First-principles data

| crystal | symmetry | theory | volume [Å³/atom] |
|---|---|---|---|
| LiFe₂TiO₆ | P1 | r2SCAN | 9.8 |
| Hg₂TeI | Cmcm | r²SCAN+D3 | 35.8 |